Computed values

At the r²SCAN level, Bi3O3S (R-3) shows a shear elastic modulus of 25 GPa and a Young's modulus of 59 GPa.
According to r²SCAN, Zr₃Ni₄Ge₄ (Immm) has a shear elastic modulus of 96 GPa and a Young's modulus of 242 GPa.
At the r²SCAN level, LaMoO₄ (C2/c) shows a shear elastic modulus of 52 GPa and a Young's modulus of 137 GPa.
According to r²SCAN, La₂Ni₁₂P₇ (P6̄) has a shear elastic modulus of 72 GPa and a Young's modulus of 190 GPa.
At the r²SCAN level, Y₂GaGe₂ (Immm) shows a shear elastic modulus of 47 GPa and a Young's modulus of 117 GPa.
According to r2SCAN+rVV10, Zr₃CTe (Pnma) has a shear elastic modulus of 77 GPa and a Young's modulus of 196 GPa.
In the lab, CuAu (fcc, Fm-3m) shows a Young's modulus of 102.97 GPa (polycrystal). According to r²SCAN, CuAu I has a shear elastic modulus of 31 GPa and a Young's modulus of 86 GPa.
According to r2SCAN+rVV10, RbTlZrSe3 (P21/m) has a shear elastic modulus of 16 GPa and a Young's modulus of 40 GPa.
According to r²SCAN, La₄SiO₂ (I4/mmm) has a shear elastic modulus of 43 GPa and a Young's modulus of 108 GPa.
According to r2SCAN+U, Li₁₆Mn₇WTe₈O₄₈ (P1) has a shear elastic modulus of 91 GPa and a Young's modulus of 228 GPa.
According to r²SCAN, Sc₃TeS (P2₁/m) has a shear elastic modulus of 43 GPa and a Young's modulus of 109 GPa.
According to r²SCAN, Ba4InTaO8 (Cmmm) has a shear elastic modulus of 53 GPa and a Young's modulus of 137 GPa.